Calculated properties

Crystal	Case	Theory	Remark	⁷¹Ga NMR quadrupolar coupling parameter C_Q [MHz]	η (EFG)
non-crystalline InGaZnO4	Ga atom (bonded to 4 O; 3.96 Å from the defect) at interstitial H (charge -1; as H on metal; nearest metals In at 1.9 Å, In at 2.2 Å, Ga at 2.6 Å, Ga at 2.6 Å and Zn at 2.8 Å)	DFT-r2SCAN	such values missed their lab check; a learned potential made the glass; usually not the lowest form at this charge	19.3	0.31